| Crystal | Method | Result |
|---|---|---|
| AlAs(110)/CuInS₂(110) interface, fit 3 | r2SCAN+rVV10 | interfacial work of separation 0.75 J/m²; minimum distance across the interface 2.27 Å; potential energy step across the interfacial dipole layer -0.10 eV |
| P42/mnm MgF2(110) on F-43m InP(110) | r2SCAN+rVV10 with HSE06 band edges | ΔEv (film relative to the substrate) -6.01 eV; ΔEc (film relative to the substrate) 2.24 eV |